CoPdSi2 (P21) by PBEsol → lattice parameter a 4.590 angstrom, unit-cell parameter b 4.613 angstrom, c-axis lattice parameter 4.606 angstrom, calculated density 7.548 g/cc, average nearest-neighbor distance ⟨d_NN⟩ 2.379 angstrom, conventional unit-cell parameter β 91.83 °
Ba₂SrTi₃O₉ (Cmmm, No. 65) by r2SCAN → lattice parameter a 5.618 angstrom, unit-cell parameter b 16.84 angstrom, c-axis lattice parameter 3.969 angstrom, calculated density 5.749 g/cc, average nearest-neighbor distance ⟨d_NN⟩ 2.142 angstrom, minimum distance from O to its nearest neighbors 1.971 angstrom
GeTiO3 (I4/m), at 0.5 GPa by PBE → lattice parameter a 12.43 angstrom, c-axis lattice parameter 3.708 angstrom, calculated density 3.908 g/cc, average nearest-neighbor distance ⟨d_NN⟩ 1.853 angstrom, mean bond length between the Ti site and its 5 nearest neighbours 1.955 angstrom
Al₄SbPAs₂ (Pm, No. 6) by PBEsol → lattice parameter a 7.040 angstrom, unit-cell parameter b 4.063 angstrom, c-axis lattice parameter 7.048 angstrom, calculated density 3.586 g/cc, average nearest-neighbor distance ⟨d_NN⟩ 2.448 angstrom, conventional unit-cell parameter β 109.4 °
beta-NaS, -0.5% uniaxial strain along [0001] by PBE → lattice parameter a 4.510 angstrom, c-axis lattice parameter 10.23 angstrom, calculated density 2.030 g/cc, average nearest-neighbor distance ⟨d_NN⟩ 2.537 angstrom, minimum distance from S to its nearest neighbors 2.169 angstrom, maximum first-shell bond length around sulfur 2.169 angstrom; vs experiment: unstrained NaS (β, Li2O2 type, P63/mmc): a = 4.494, c = 10.228 Å (X-ray diffraction), density 2.05 g/cm³
Ni₄SiGe₃ (Pmn2₁, No. 31) by r2SCAN → lattice parameter a 3.397 angstrom, unit-cell parameter b 10.60 angstrom, c-axis lattice parameter 5.748 angstrom, calculated density 7.711 g/cc, average nearest-neighbor distance ⟨d_NN⟩ 2.310 angstrom, minimum distance from Si to its nearest neighbors 2.261 angstrom
HgZnCl4, sheet by PBE (remark: doubtful) → lattice parameter a 3.839 angstrom, unit-cell parameter b 6.542 angstrom, average nearest-neighbor distance ⟨d_NN⟩ 2.502 angstrom, minimum distance from Zn to its nearest neighbors 2.406 angstrom, maximum first-shell bond length around zinc 2.586 angstrom
K5CuSe3 (P-62m), -0.75% biaxial strain in the (0001) plane by PBEsol → lattice parameter a 8.575 angstrom, c-axis lattice parameter 4.839 angstrom, calculated density 2.672 g/cc, average nearest-neighbor distance ⟨d_NN⟩ 2.851 angstrom, minimum distance from Se to its nearest neighbors 2.384 angstrom, maximum first-shell bond length around selenium 2.384 angstrom